Simulation summary

Compound & Symmetry & System & Theory & Remark & Result \\
\hline
Sr2NF & R-3m & - & rSCAN & doubtful & directionally averaged hole effective mass (harmonic mean) 3.027 m₀ \\
In2GaBAs4 & Pm & - & PBEsol & - & average distance from the As site to its first coordination shell 2.410 Å \\
Mg3SSeTe & P3m1 & - & PBE & - & ρ 3.097 g cm⁻³; ⟨dNN⟩ 2.569 Å; cell parameter a 4.277 Å; unit-cell edge length c 10.54 Å; ⟨d⟩ from the Mg site to its 4 NNs 2.630 Å \\
RuSi & Fm-3m & - & r2SCAN & doubtful & near-Fermi-level density of states (DOS, window half-width ≈ 0.2 eV) 0.246 states/eV per atom \\
SiGe & P-3m1 & - & r2SCAN & - & formation energy per atom 0.02 eV/atom \\
L12 NbRu3 & Pm-3m & - & PET-OMat-S (machine-learned potential) & - & bulk modulus B 250 GPa \\
Cu2ClI & R-3m & - & GFN1-xTB (tight binding) & - & atomic volume 20.5 A^3/atom \\
SiGe5N8 & Pm & -3% (010) biaxial strain & PBEsol & - & cell parameter a 7.729 Å; lattice constant b 3.100 Å; unit-cell edge length c 7.744 Å; ρ 5.195 g cm⁻³; ⟨dNN⟩ 1.781 Å; shortest Si–X distance (X in the first shell) 1.704 Å \\
SrPbRu2O6 & I-42m & -2% (110) biaxial strain & PBEsol & - & magnetic moment 0.23 μ_B/atom \\
NiAuSn8 & C222 & uniaxially strained by -2.25% along [010], zero transverse strain & PBEsol & - & ⟨dNN⟩ 2.700 Å; shortest Ni–X distance (X in the first shell) 2.681 Å; distance from nickel to the furthest atom in its first coordination sphere 2.691 Å \\
SnPtS4 & P2/m & +2% biaxial strain in the (100) plane, other dimensions held & LDA & doubtful: it includes the strain energy of another functional's geometry & ΔE vs. the undeformed cell 19.43 meV atom⁻¹ \\
Al2AsPO8 & P222 & - & PBE+D3 & doubtful: it includes the strain energy of another functional's geometry & formation energy per atom -1.93 eV/atom \\